Simulation summary

* ordered Sc0.8In0.2N (No. 71): DFT (PBEsol) hole mass (harmonic mean over directions) 0.459 m_e, shear modulus (Hill average) 143.2 GPa, Young's modulus (Hill average) 349.8 GPa, Poisson's ratio (Hill average) 0.221, longitudinal speed of sound in a polycrystal 8.689 km/s
* IrWO5 (No. 6): HSE06 hybrid DFT net magnetic moment 0.2 μB per atom
* M'-type YTaO4, (010) surface, film thickness 16.3 Å: DFT (PBEsol) electron affinity 3.6 eV
* ordered In0.5Al0.5Sb (No. 156), neutral In_Al defect, supercell of 36 atoms: r2SCAN meta-GGA mean outward shift of the defect site's first shell of neighbours 0.120 Å, largest shift of a host atom 0.126 Å